First-principles data

HSE06 run on monoclinic hafnium dioxide [P21/c], H–W complex (H_i–W_Hf), charge +1, spin 1, about C1 symmetry, nucleus: Hf with 7 O at 2.04 to 2.25 Å, 3.36 Å from the atom with the most spin, the lower in isotropic coupling's size of 2 such (remark: hardly checked against measurements for such a metal; the isotropic part lacks core polarization) finished: isotropic hyperfine coupling constant of ¹⁷⁷Hf = 6.64 MHz, axial part (A∥ − A_iso)/2 of the ¹⁷⁷Hf hyperfine tensor = 0.27 MHz